Simulation summary

Compound	Symmetry	System	Theory	Remark	Result	observed
AgIn3As2S2	P-4m2	(001) surface, sites: 1	the study of adsorption in the RPA (on RPBE's orbitals and r2SCAN+rVV10's structures)	-	E_ads^RPA(CO) 0.09 eV	-
Ra3La4O9	Cc	-	HSE	-	theoretical minimum vertical gap between the valence and conduction bands 5.11 eV	-
Li3As	P63/mmc	-	r²SCAN	-	enthalpy of formation -0.8 eV per atom	formation enthalpy -340 kJ/mol, or -0.881 eV/atom
LiScBr4	P2/m	-	r2SCAN+rVV10	-	bulk elastic modulus 18 GPa	-
ScNbGe	I4/mmm	-	r²SCAN	-	max. atomic moment 0.18 μB; μ_0M_s 0.00 T; magnitude of the spin polarization at the Fermi level 0.00 %; E(lowest non-FM order) − E(FM) -4 meV per magnetic atom	-
KAu3Sn3(121) surface	Pmmn	-	r²SCAN	-	COOH adsorption energy (r2SCAN) -0.84 eV; HCOO adsorption energy (r2SCAN) -1.77 eV; r2SCAN adsorption energy difference (COOH minus HCOO) 0.927 eV	-
ZrWMo	Imma	-	r²SCAN	-	volume 18 A^3/atom	-
LaBO3	Pnma	-	HSE	-	theoretical bandgap 6.7 eV	-
Sc2Ge2O7	Fd-3m	interstitial Li	r2SCAN, against HSE06's band edges	-	donor ionisation energy (EC − ED) 0.91 eV; distance of the deepest charge transition level from the closer band edge 0.91 eV	-
BaIn6	I4/mmm	slab: large	r²SCAN	+0.73 eV and +0.83 eV on other faces	r2SCAN-calculated ΔΔE_ads(H − O) -0.02 eV	-
TbFe4Al8	I4/mmm	-	r²SCAN	-	enthalpy of formation -0.4 eV per atom	-
YScSb	P4/nmm	-	r²SCAN	-	bulk elastic modulus 73 GPa	-
Li3Ga7	R-3m	-	r²SCAN	-	bulk elastic modulus 49 GPa	-
GdMn2O5	Pbam	-	HSE	-	theoretical bandgap 3.0 eV	-
K5AuAs2	P63/mmc	neutral V_Au center, Au-rich conditions	r2SCAN+rVV10	-	formation enthalpy 1.8 eV	-
CaBiS2I(001) surface	C2/m	-	r²SCAN	-	surface energy γ 0.2 J m-2	-
BaZr2O5(100) surface	Pnma	-	r²SCAN	-	ionization potential (IP) 4.9 eV	-
CoCuSb2(10-10) surface	P-3m1	-	r²SCAN	-	electron work function 4.6 eV	-
Ti3InN	Pm-3m	-	r2SCAN+rVV10	-	volume 15 A^3/atom	-
NbWB(150) surface	Cmcm	-	r²SCAN	-	electron work function 4.7 eV	-
GaTi3N4	Pm-3m	(310) surface	r2SCAN+rVV10	-	surface energy γ 1.6 J m-2	-
MnIn24Si23O72	P312	-	r²SCAN	the magnetic order is undecided	max. atomic moment 2.46 μB; μ_0M_s 0.02 T	-
Nb2Ni5	Ibam	-	r²SCAN	-	bulk elastic modulus 225 GPa	-
tetragonal AgInS2	-	-	derived from HSE06, and from the study of doping limits (r2SCAN, against HSE06's band edges)	-	doping-limit window width 1.58 eV	-
α-WC(21-30) surface	-	-	GGA-PBEsol	-	surface energy γ 4.2 J m-2	WC (P-6m2): mean surface energy 2.8 J/m²
Sc4Ag3Al	P4/mmm	-	r²SCAN	-	enthalpy of formation -0.3 eV per atom	-
Cu2CdSnSeS3	Cm	-	HSE06+D3	-	volume 21 A^3/atom	-
Cu2MgSiSe4	Pmn21	pair: Cu Mg	PET-MAD, in a cluster expansion on structures that the potential relaxed and DFT didn't	-	critical temperature for disordering predicted by a machine-learned interatomic potential's cluster expansion 810 K; onset temperature of the fully disordered phase (ML-potential cluster expansion) 2410 K; fraction of antisite defects at 1000 K (ML potential cluster expansion) 40.3 %; ordering energy from an MLIP-based cluster expansion 19 meV per atom	-
ZrCuGa2(311) surface	P4/mmm	-	r²SCAN	-	surface energy γ 1.7 J m-2	-
Cs3Ag2F6	I4/mmm	-	r2SCAN+rVV10	-	volume 21 A^3/atom	-
Cu16Ga15BTe16S16	P1	-	r2SCANh	-	theoretical band gap including spin-orbit coupling 1.59 eV; theoretical density 5.40 g cm⁻³; energy above the lowest-energy combination of other phases 52 meV per atom	-
CuHg2BS4	I-42m	-	the study of doping limits (r2SCAN+rVV10, against HSE06's band edges)	-	p-type dopability limit above the valence band edge 0.46 eV; upper limit of the Fermi level under n-type doping, measured down from the CBM 0.60 eV	-